Relaxed structures from a DFT study of N on As's site at the As core of the 30° Shockley partial in GaAs (F-43m)

They can include metastable forms and reference structures, such as a clean host or a free molecule. Learned potentials proposed many of the starting structures, and made any amorphous part.

The defect in the dipole's cell (As287Ga288N, charge -2), relaxed in r2SCAN:
576
Lattice="21.4436 -19.6645 0.9696 20.3312 19.6645 -0.8532 0 0 16.0337" pbc="T T T"
As 12.495 9.392 -0.37
Ga 28.729 10.263 -0.289
As 17.177 6.113 -0.196
As 24.151 6.13 -0.155
Ga 19.499 6.93 -0.159
Ga 26.456 6.955 -0.207
As 19.486 9.386 -0.166
As 26.433 9.408 -0.207
Ga 14.826 10.205 -0.24
Ga 21.804 10.208 -0.158
As 14.857 12.669 -0.208
Ga 24.21 3.676 -0.104
As 21.814 12.661 -0.117
Ga 17.189 13.483 -0.13
Ga 24.128 13.488 -0.147
As 24.155 15.934 -0.055
As 17.256 15.94 -0.04
Ga 19.59 16.775 -0.009
Ga 26.86 -2.858 0.23
Ga 12.972 -2.893 0.288
Ga 10.697 -6.162 0.414
As 10.7 -3.736 0.412
As 31.645 -3.587 0.392
Ga 31.626 -6.071 0.491
As 8.396 -6.969 0.601
Ga 6.124 -2.885 0.714
Ga 34.002 -2.808 0.862
As 6.075 -0.429 0.982
Ga 3.87 0.451 1.013
As 41.228 -0.425 1.114
Ga 38.939 0.408 1.168
As 4.219 2.888 1.224
As 34.164 -0.365 1.282
Ga 6.604 3.65 1.287
As 6.643 6.118 1.376
Ga 34.488 3.754 1.504
As 34.525 6.197 1.531
Ga 8.992 6.9 1.539
Ga 11.33 10.241 1.608
As 11.398 2.79 1.661
As 32.188 3 1.673
As 13.678 6.113 1.707
Ga 29.908 7.016 1.67
As 29.891 9.455 1.691
As 9.418 -0.617 1.783
Ga 13.708 3.648 1.774
Ga 27.675 3.688 1.846
As 27.621 6.146 1.788
Ga 16.002 6.93 1.795
Ga 22.982 6.934 1.85
As 15.998 9.391 1.779
As 22.958 9.386 1.844
Ga 18.323 10.206 1.836
Ga 25.269 10.207 1.808
As 25.261 12.653 1.844
As 18.408 2.848 1.889
As 25.378 2.859 1.903
Ga 20.723 3.662 1.907
As 20.669 6.116 1.854
As 18.343 12.664 1.876
Ga 20.665 13.486 1.898
As 16.21 -0.424 2.044
As 23.214 -0.421 2.034
As 30.044 -0.406 1.951
Ga 11.648 0.347 1.97
Ga 18.518 0.396 2.031
Ga 25.514 0.405 2
As 20.714 15.941 1.989
Ga 23.035 16.776 1.972
As 18.731 -16.791 2.211
Ga 21.046 -15.962 2.182
Ga 21.102 -6.14 2.247
As 21.042 -3.687 2.173
Ga 16.397 -2.869 2.195
Ga 23.352 -2.872 2.18
As 21.111 -13.506 2.253
Ga 16.5 -12.666 2.309
Ga 23.434 -12.69 2.265
As 16.503 -10.218 2.325
As 23.455 -10.232 2.287
Ga 18.813 -9.406 2.284
Ga 25.782 -9.423 2.331
As 18.791 -6.955 2.258
As 25.772 -6.963 2.3
Ga 14.15 -6.148 2.333
As 14.117 -3.706 2.287
As 28.054 -3.681 2.277
Ga 30.374 -2.82 2.317
Ga 11.865 -9.384 2.442
As 11.836 -6.933 2.442
Ga 28.097 -6.139 2.372
Ga 9.546 -2.985 2.43
Ga 32.171 0.659 2.376
As 30.453 -10.278 2.476
As 32.795 -6.942 2.531
Ga 7.232 -6.187 2.627
As 7.242 -3.758 2.686
Ga 35.137 -6.155 2.755
As 35.193 -3.695 2.845
Ga 37.55 -2.892 2.943
Ga 7.432 0.385 2.882
As 2.808 -0.424 3.022
Ga 0.535 0.416 3.065
As 37.792 -0.437 3.156
Ga 35.51 0.368 3.247
As 7.772 2.816 3.31
As 35.615 2.859 3.459
Ga 33.375 7.011 3.55
Ga 10.155 3.562 3.598
As 10.159 6.055 3.588
As 12.493 9.396 3.643
Ga 31.082 3.856 3.687
As 31.048 6.271 3.677
Ga 12.486 6.916 3.687
Ga 28.737 10.235 3.722
As 14.907 2.84 3.821
As 28.838 2.867 3.838
As 17.18 6.115 3.816
Ga 26.46 6.953 3.8
As 19.487 9.388 3.843
As 26.431 9.402 3.801
Ga 14.825 10.212 3.771
As 14.848 12.678 3.805
As 21.906 2.851 3.92
Ga 17.231 3.657 3.878
Ga 24.209 3.67 3.901
As 24.154 6.124 3.851
Ga 19.501 6.931 3.852
Ga 21.805 10.207 3.853
As 21.816 12.663 3.893
Ga 17.182 13.484 3.884
Ga 24.132 13.486 3.867
As 19.743 -0.421 4.026
As 26.628 -0.421 4.047
Ga 15.008 0.387 4.034
Ga 22.04 0.399 4.021
Ga 28.912 0.385 3.974
As 17.237 15.941 3.982
As 24.176 15.943 3.951
Ga 19.567 16.772 4.008
As 12.676 -0.446 4.115
As 22.181 -16.785 4.185
Ga 17.579 -15.965 4.232
Ga 24.514 -15.955 4.201
As 17.579 -3.693 4.193
As 24.534 -3.695 4.208
Ga 19.875 -2.872 4.167
Ga 26.85 -2.867 4.245
As 17.642 -13.507 4.295
As 24.587 -13.499 4.278
Ga 19.954 -12.687 4.264
Ga 26.926 -12.7 4.337
As 19.97 -10.231 4.285
Ga 15.35 -9.41 4.34
Ga 22.287 -9.415 4.286
As 15.327 -6.967 4.319
As 22.271 -6.96 4.26
Ga 17.629 -6.143 4.262
Ga 24.59 -6.149 4.288
Ga 12.93 -2.887 4.273
As 13.041 -10.216 4.414
As 26.956 -10.233 4.351
As 29.302 -6.941 4.403
As 31.662 -3.584 4.397
Ga 29.292 -9.419 4.453
Ga 10.673 -6.13 4.474
Ga 31.632 -6.07 4.496
As 10.63 -3.663 4.505
As 8.385 -6.988 4.612
Ga 6.168 -2.914 4.742
Ga 34.044 -2.844 4.856
As 6.359 -0.45 4.924
Ga 32.256 0.655 4.861
Ga 4.06 0.412 4.993
As 41.146 -0.427 5.16
Ga 38.863 0.413 5.219
As 4.241 2.873 5.224
As 34.38 -0.428 5.279
Ga 6.594 3.678 5.293
As 6.645 6.139 5.383
Ga 34.508 3.761 5.482
As 34.531 6.202 5.535
As 32.225 2.981 5.637
Ga 8.991 6.918 5.555
Ga 11.33 10.25 5.62
As 11.374 2.775 5.702
As 13.672 6.103 5.724
Ga 29.901 7.014 5.711
As 29.89 9.447 5.717
Ga 13.712 3.634 5.797
Ga 27.665 3.688 5.825
As 27.614 6.143 5.799
Ga 16.002 6.926 5.805
As 15.996 9.388 5.786
Ga 18.323 10.203 5.845
Ga 25.271 10.202 5.819
As 30.241 -0.349 5.945
As 18.429 2.851 5.898
As 25.369 2.857 5.913
Ga 20.738 3.666 5.916
As 20.677 6.12 5.862
Ga 22.989 6.935 5.856
As 22.96 9.387 5.853
As 25.262 12.65 5.86
As 18.345 12.661 5.883
Ga 20.666 13.484 5.906
As 16.286 -0.428 6.008
Ga 18.577 0.399 6.008
Ga 25.477 0.402 6.035
As 20.721 15.94 5.99
Ga 23.04 16.777 5.977
As 23.189 -0.425 6.053
As 18.714 -16.787 6.226
Ga 21.032 -15.958 6.198
As 21.045 -3.691 6.186
Ga 16.408 -2.878 6.183
Ga 23.352 -2.876 6.191
Ga 11.613 0.361 6.218
As 21.104 -13.502 6.265
Ga 16.507 -12.669 6.315
Ga 23.426 -12.68 6.28
As 16.507 -10.223 6.335
As 23.454 -10.223 6.298
Ga 18.816 -9.409 6.294
Ga 25.783 -9.414 6.343
As 18.793 -6.958 6.269
As 25.78 -6.953 6.309
Ga 14.164 -6.164 6.325
Ga 21.102 -6.144 6.257
As 14.121 -3.715 6.253
As 28.076 -3.661 6.282
Ga 30.402 -2.783 6.315
Ga 11.88 -9.438 6.433
As 11.868 -7.003 6.42
Ga 28.109 -6.126 6.379
As 30.453 -10.266 6.487
As 32.793 -6.936 6.543
Ga 7.237 -6.209 6.648
Ga 9.526 -3.006 6.63
As 7.227 -3.774 6.738
Ga 35.133 -6.15 6.776
As 35.179 -3.689 6.882
Ga 37.532 -2.879 6.968
As 2.861 -0.421 6.971
Ga 0.579 0.416 7.027
Ga 7.34 0.424 7.022
As 37.709 -0.418 7.221
As 9.515 -0.616 7.264
Ga 35.413 0.448 7.341
As 7.757 2.848 7.315
As 35.597 2.908 7.481
Ga 10.158 3.583 7.64
As 10.155 6.07 7.6
Ga 33.372 6.999 7.563
Ga 31.081 3.736 7.676
As 31.067 6.188 7.68
Ga 12.487 6.923 7.702
As 12.495 9.401 7.651
Ga 28.728 10.236 7.736
As 14.942 2.842 7.832
As 28.809 2.889 7.838
As 17.192 6.127 7.824
Ga 26.455 6.945 7.813
As 26.429 9.394 7.813
Ga 14.83 10.211 7.781
As 14.859 12.674 7.811
Ga 28.994 0.443 7.909
As 21.908 2.85 7.935
Ga 17.251 3.672 7.885
Ga 24.211 3.672 7.913
As 24.149 6.125 7.863
Ga 19.511 6.938 7.861
As 19.49 9.393 7.853
Ga 21.807 10.209 7.863
As 21.813 12.663 7.904
Ga 17.193 13.486 7.891
Ga 24.126 13.482 7.883
As 19.73 -0.42 8.046
As 26.694 -0.409 8.025
Ga 15.211 0.398 8.027
Ga 22.025 0.397 8.04
As 17.26 15.943 7.981
As 24.151 15.934 7.965
Ga 19.596 16.776 8.018
As 12.97 -0.472 8.093
As 22.19 -16.785 8.185
Ga 24.522 -15.96 8.202
As 17.57 -3.693 8.199
As 24.542 -3.688 8.217
Ga 19.868 -2.871 8.173
Ga 26.86 -2.859 8.246
Ga 17.58 -15.959 8.253
As 17.639 -13.502 8.311
As 24.589 -13.503 8.28
Ga 19.953 -12.685 8.28
As 19.971 -10.228 8.298
Ga 15.342 -9.416 8.347
Ga 22.289 -9.412 8.3
As 15.323 -6.97 8.327
As 22.274 -6.956 8.272
Ga 17.625 -6.145 8.269
Ga 24.595 -6.145 8.298
Ga 12.998 -2.932 8.278
Ga 26.926 -12.699 8.351
As 13.031 -10.22 8.438
As 26.954 -10.233 8.362
As 29.297 -6.94 8.415
As 31.644 -3.585 8.409
Ga 29.289 -9.418 8.466
Ga 10.743 -6.299 8.476
Ga 31.626 -6.07 8.509
As 10.765 -3.895 8.487
As 8.401 -7 8.626
Ga 6.122 -2.906 8.777
Ga 34.002 -2.807 8.88
As 6.162 -0.435 8.969
Ga 3.924 0.432 9.034
As 41.237 -0.425 9.156
Ga 38.946 0.409 9.199
As 4.225 2.88 9.238
As 34.161 -0.363 9.3
Ga 6.592 3.672 9.316
As 6.641 6.134 9.399
Ga 34.487 3.755 9.524
As 34.524 6.197 9.554
Ga 8.99 6.912 9.577
Ga 11.33 10.245 9.631
As 11.423 2.789 9.698
As 32.187 3 9.692
As 13.686 6.12 9.729
Ga 29.906 7.013 9.692
As 29.893 9.45 9.719
As 9.615 -0.638 9.794
Ga 13.733 3.656 9.801
As 27.62 6.143 9.809
Ga 16.01 6.938 9.814
As 16.003 9.398 9.798
Ga 25.277 10.217 9.828
As 18.426 2.853 9.915
As 25.377 2.859 9.923
Ga 20.735 3.671 9.928
Ga 27.674 3.687 9.865
As 20.678 6.124 9.874
Ga 22.99 6.942 9.869
As 22.966 9.395 9.863
Ga 18.328 10.213 9.856
As 18.349 12.67 9.897
As 25.279 12.665 9.866
Ga 20.673 13.491 9.922
As 30.04 -0.406 9.969
Ga 18.586 0.402 10.05
Ga 25.511 0.404 10.019
As 20.733 15.947 10.012
Ga 23.059 16.781 10.009
As 16.307 -0.428 10.072
As 23.211 -0.419 10.053
Ga 11.814 0.364 10.056
As 18.732 -16.79 10.233
Ga 21.048 -15.963 10.207
As 21.042 -3.686 10.193
Ga 16.415 -2.879 10.202
Ga 23.352 -2.871 10.198
As 21.11 -13.506 10.275
Ga 16.498 -12.666 10.329
Ga 23.434 -12.692 10.291
As 16.502 -10.218 10.347
As 23.454 -10.233 10.309
Ga 18.812 -9.405 10.302
As 18.79 -6.954 10.279
As 25.771 -6.963 10.322
Ga 14.166 -6.165 10.339
Ga 21.1 -6.138 10.265
As 14.137 -3.725 10.287
As 28.052 -3.68 10.296
Ga 30.372 -2.82 10.334
Ga 25.781 -9.424 10.358
Ga 28.095 -6.138 10.391
Ga 32.167 0.659 10.394
As 30.452 -10.269 10.498
Ga 11.881 -9.426 10.476
As 11.872 -6.993 10.5
As 32.795 -6.939 10.55
Ga 9.621 -3.025 10.464
Ga 7.254 -6.177 10.654
As 7.286 -3.741 10.717
Ga 35.137 -6.154 10.774
As 35.193 -3.694 10.862
Ga 7.546 0.381 10.862
Ga 37.551 -2.892 10.962
As 2.89 -0.423 11.066
Ga 0.593 0.412 11.092
As 37.787 -0.437 11.177
Ga 35.505 0.369 11.267
As 7.808 2.814 11.297
As 35.615 2.86 11.479
As 10.165 6.043 11.604
Ga 33.377 7.007 11.579
Ga 10.189 3.541 11.666
Ga 31.081 3.856 11.707
As 31.049 6.271 11.698
Ga 12.485 6.909 11.713
As 12.495 9.392 11.661
Ga 28.743 10.268 11.745
As 14.916 2.835 11.843
As 17.186 6.121 11.834
Ga 26.465 6.967 11.82
As 26.442 9.419 11.821
Ga 14.824 10.21 11.791
As 14.849 12.676 11.822
As 21.911 2.855 11.943
As 28.838 2.867 11.857
Ga 17.23 3.665 11.898
Ga 24.212 3.677 11.921
As 24.16 6.133 11.87
Ga 19.506 6.939 11.871
As 19.495 9.395 11.861
Ga 21.814 10.219 11.873
As 21.835 12.675 11.912
Ga 17.182 13.484 11.903
Ga 24.154 13.508 11.894
Ga 15.081 0.385 12.036
Ga 22.047 0.402 12.05
Ga 28.908 0.385 11.993
As 17.241 15.941 11.998
As 24.227 15.962 11.975
Ga 19.573 16.771 12.026
As 12.806 -0.437 12.136
As 19.754 -0.417 12.066
As 26.623 -0.42 12.067
As 22.197 -16.787 12.204
Ga 24.533 -15.968 12.227
As 17.574 -3.689 12.217
As 24.53 -3.693 12.228
Ga 12.908 -2.886 12.239
Ga 19.871 -2.869 12.187
Ga 17.579 -15.963 12.253
As 17.64 -13.504 12.316
As 24.594 -13.509 12.298
Ga 19.952 -12.684 12.285
As 19.967 -10.228 12.305
Ga 22.284 -9.413 12.306
As 15.325 -6.958 12.346
As 22.267 -6.957 12.28
Ga 17.626 -6.139 12.282
Ga 24.587 -6.147 12.308
Ga 26.847 -2.866 12.264
Ga 26.934 -12.713 12.374
As 26.958 -10.242 12.376
Ga 15.348 -9.401 12.362
As 29.301 -6.939 12.421
As 31.66 -3.584 12.414
As 13.046 -10.223 12.456
Ga 29.29 -9.417 12.476
Ga 31.631 -6.07 12.514
Ga 10.697 -6.049 12.479
As 8.416 -6.951 12.638
As 10.615 -3.598 12.594
Ga 6.237 -2.885 12.802
Ga 34.041 -2.845 12.872
Ga 32.252 0.654 12.878
As 6.572 -0.44 13.006
Ga 4.211 0.393 13.039
As 41.157 -0.428 13.164
Ga 38.871 0.413 13.229
As 4.273 2.861 13.246
As 34.374 -0.43 13.295
Ga 6.637 3.612 13.331
As 6.666 6.094 13.406
Ga 34.508 3.76 13.502
As 34.533 6.201 13.561
Ga 9 6.909 13.571
Ga 11.33 10.246 13.636
As 11.301 2.554 13.702
As 32.225 2.98 13.655
As 13.645 6.04 13.735
Ga 29.902 7.025 13.728
As 29.892 9.461 13.734
Ga 13.614 3.535 13.802
Ga 27.666 3.693 13.843
As 27.617 6.15 13.816
Ga 15.973 6.896 13.819
As 15.986 9.368 13.802
Ga 25.296 10.253 13.835
As 18.425 2.854 13.918
As 25.371 2.86 13.931
Ga 20.735 3.672 13.935
As 20.683 6.129 13.88
Ga 22.997 6.953 13.873
As 22.982 9.411 13.87
Ga 18.314 10.194 13.861
As 18.344 12.655 13.899
As 25.322 12.712 13.877
Ga 20.667 13.483 13.921
As 30.239 -0.349 13.962
Ga 18.562 0.4 14.046
As 20.728 15.94 14.004
Ga 23.053 16.777 13.989
As 16.273 -0.424 14.053
As 23.187 -0.422 14.082
Ga 11.158 -0.093 14.056
Ga 25.476 0.405 14.057
As 18.719 -16.787 14.242
Ga 21.039 -15.96 14.214
As 21.038 -3.687 14.208
Ga 16.381 -2.875 14.202
Ga 23.347 -2.873 14.212
As 21.106 -13.503 14.281
Ga 16.504 -12.662 14.335
Ga 23.429 -12.682 14.295
As 23.455 -10.225 14.313
Ga 18.812 -9.402 14.314
As 18.787 -6.951 14.293
As 25.779 -6.954 14.327
Ga 14.153 -6.128 14.348
Ga 21.097 -6.139 14.277
As 14.091 -3.688 14.27
As 28.076 -3.661 14.3
Ga 30.401 -2.784 14.332
As 16.504 -10.214 14.358
Ga 25.784 -9.416 14.362
As 11.855 -6.961 14.438
Ga 28.107 -6.125 14.397
As 30.455 -10.272 14.502
Ga 11.873 -9.399 14.458
As 32.792 -6.938 14.559
Ga 7.303 -6.062 14.662
Ga 35.132 -6.152 14.792
As 7.422 -3.603 14.77
Ga 9.623 -2.195 14.812
As 35.178 -3.691 14.897
Ga 37.53 -2.88 14.981
As 2.882 -0.419 14.963
Ga 0.595 0.417 15.022
As 37.707 -0.419 15.227
Ga 7.618 0.275 15.271
Ga 35.412 0.446 15.354
As 7.797 2.769 15.358
As 35.599 2.905 15.497
Ga 10.162 3.549 15.6
As 10.165 6.045 15.604
Ga 33.369 7.012 15.582
Ga 31.083 3.739 15.691
As 31.068 6.192 15.694
Ga 12.484 6.911 15.703
As 14.9 2.823 15.837
N 9.189 -0.613 15.943
Ga 28.997 0.445 15.927
As 28.811 2.891 15.854
Ga 17.215 3.656 15.894
As 12.783 -0.476 16.023
As 26.697 -0.408 16.043
Ga 15.053 0.372 16.02
As 21.905 2.852 15.952
As 19.711 -0.418 16.08
Ga 22.012 0.398 16.067
As 22.199 -16.786 16.199
Ga 24.534 -15.963 16.214
As 17.552 -3.684 16.221
As 24.542 -3.686 16.233
Ga 19.854 -2.869 16.195
Ga 17.581 -15.959 16.266
As 17.641 -13.501 16.326
As 24.595 -13.505 16.291
Ga 19.953 -12.684 16.293
As 19.972 -10.228 16.312
Ga 22.289 -9.411 16.314
As 15.309 -6.951 16.35
As 22.274 -6.956 16.287
Ga 17.614 -6.134 16.293
Ga 24.595 -6.143 16.313
Ga 26.937 -12.714 16.358
As 26.958 -10.244 16.375
Ga 15.337 -9.399 16.368
As 29.298 -6.943 16.43
As 13.025 -10.202 16.456
Ga 29.291 -9.421 16.479
